At the PBEsol + spin-orbit coupling + Landauer transport level, the Σ67 (337)[1-10] symmetric tilt grain boundary in rock-salt HfN (remark: the same calculation in r2SCAN missed its lab check on pure metals' clean boundaries) shows a specific resistance of 2.11 fΩ m², an electron reflection coefficient R (mean) of 70.3 % and an area-normalized Landauer conductance of 0.3328 ×10¹⁵ S/m².
According to PBEsol + spin-orbit coupling + Landauer transport, the 1/2[1 $\bar{1}$ 1](3 1 0) APB in OsAl (CsCl structure) (remark: the same calculation in r2SCAN missed its lab check on pure metals' clean boundaries) has a specific resistance of 2.34 fΩ m², an electron reflection coefficient R (mean) of 74.2 % and an area-normalized Landauer conductance of 0.3165 ×10¹⁵ S/m².